DFT results

DFT (PBEsol) predicts that cubic CdF2 (-1.5% [111] uniaxial strain) has a lowest zone-center optical phonon frequency (negative if imaginary) of 212.6 1/cm.
DFT (r2SCAN) predicts that tetragonal Nb2In (I4/mmm) (remark: without LO-TO splitting) has an ω_max(Γ) of 196 1/cm.